Calculated properties

orthorhombic YC2 (Cmmm) was studied in r2SCAN+SOC (remark: doubtful: the cells may differ in a second way, such as a distortion that only some of them made, so their differences needn't come from the stated change), where its density of states within about 0.4 eV of the Fermi level equals 0.298 states/eV per atom.
Within PBEsol+D3(BJ), Pb2CGe (P3m1) is found to have a density of states within about 0.4 eV of the Fermi level of 0.321 states/eV per atom.
Within DFT-r2SCAN, cubic NiSn2 (Fm-3m) (remark: doubtful: the k-mesh, or the interpolation on it, may be too coarse) is found to have a density of states within about 0.4 eV of the Fermi level of 0.425 states/eV per atom.
Within DFT-PBEsol, Cu5Ge (P2/m) is found to have a density of states within about 0.4 eV of the Fermi level of 0.309 states/eV per atom.